Simulation summary

| compound | theory | remark | single-path hopping rate in the most favourable direction at 25 °C [s⁻¹] | single-path hopping rate in the most favourable direction at 100 °C [s⁻¹] | single-path hopping rate in the most favourable direction at 250 °C [s⁻¹] | single-path hopping rate in the most favourable direction at 400 °C [s⁻¹] |
|---|---|---|---|---|---|---|
| single Ta atom adsorbed on Cu(110) | transition-state theory on RPBE with r2SCAN+rVV10's prefactor | the same calculation in r2SCAN+rVV10 missed its lab check on barriers; the adatom is metastable, as it's lower once it enters or rearranges the surface; the prefactor is assumed, and may be tenfold off; only a scale, as the barrier is under 3 kT | 5.6e+11 | 8.1e+11 | 1.2e+12 | 1.5e+12 |